AgLi2Sn [F-43m] by r2SCAN+rVV10 (remark: doubtful: it includes the strain energy of another functional's geometry) → enthalpy of formation -0.4 eV atom⁻¹
MgAg2 [Cmcm] by PW91 (remark: doubtful: it includes the strain energy of another functional's geometry) → enthalpy of formation -0.2 eV atom⁻¹
FeOCl-type BrNZr, freestanding sheet, layer number N = 1 by DFT-LDA → enthalpy of formation -2.2 eV atom⁻¹
O8SiTi3 [Immm] by r²SCAN → enthalpy of formation -3.2 eV atom⁻¹
CaCdMg3O5 [Imm2] by GGA-PBEsol → enthalpy of formation -2.4 eV atom⁻¹
Bi2GeI2 [R-3m] by PBE+D3(BJ) → enthalpy of formation -0.3 eV atom⁻¹
GeHf2O6 [C222] by SevenNet-l3i5 (machine-learned potential) → enthalpy of formation -2.7 eV atom⁻¹
GeSb2SeTe3 [R3m] by DFT-LDA → enthalpy of formation -0.1 eV atom⁻¹
NbSSe [P63mc], freestanding sheet, layer number N = 1 by DFT-LDA (remark: doubtful: it includes the strain energy of another functional's geometry) → enthalpy of formation -1.0 eV atom⁻¹
half-Heusler NiSbZn by GGA-PBEsol → enthalpy of formation -0.2 eV atom⁻¹
AsGaIn5Sb5 [Cm] by GGA-PBE → enthalpy of formation -0.1 eV atom⁻¹
O3PrTi [R-3c] by MACE-MPA-0 (machine-learned potential) → enthalpy of formation -3.3 eV atom⁻¹